| formula | symmetry | theory | calculated band gap [eV] |
|---|---|---|---|
| CsRbBa3IrTa3O13 | #63 | DFT-HSE06 | 1.20 |